{"formula": "α-quartz silicon(IV) oxide", "case": "oxygen-site carbon neighboring hydrogen at an interstitial site (C_O–Hᵢ), charge 0, spin 1/2, about C1 symmetry, nucleus: H with 1 C at 1.08 Å, part of the defect, 1.08 Å from the atom with the most spin", "xc": "HSE", "¹H principal hyperfine coupling constant (smallest in magnitude) [MHz]": -20.9, "¹H hyperfine parameter A2 (principal values ordered by magnitude) [MHz]": -53.9, "¹H principal hyperfine coupling constant (largest in magnitude) [MHz]": -91.1}
{"formula": "corundum (aluminium oxide)", "case": "aluminum-site silicon neighboring hydrogen at an interstitial site (Si_Al–Hᵢ), charge -1, spin 1/2, about C3 symmetry, nucleus: H with 1 Si at 1.41 Å and 1 Al at 1.77 Å, part of the defect, 1.41 Å from the atom with the most spin", "xc": "HSE", "¹H principal hyperfine coupling constant (smallest in magnitude) [MHz]": 7.95, "¹H hyperfine parameter A2 (principal values ordered by magnitude) [MHz]": 7.95, "¹H principal hyperfine coupling constant (largest in magnitude) [MHz]": 21.7}